At the LAK on r2SCAN geometries level, an O atom (bonded to 2 Ga and 1 Zn; 2.49 Å from the defect) at an O vacancy (charge +2; the missing O was bonded to 2 Ga and 2 Zn; nearest metals Zn at 2.1 Å, Ga at 2.3 Å, Ga at 2.4 Å, Zn at 2.4 Å and Ga at 2.9 Å) in amorphous InGaZnO4 of low density (5.53 g/cm³) (remark: such values missed their lab check; a learned potential made the glass) shows a quadrupole coupling C_Q of ¹⁷O of 5.35 MHz.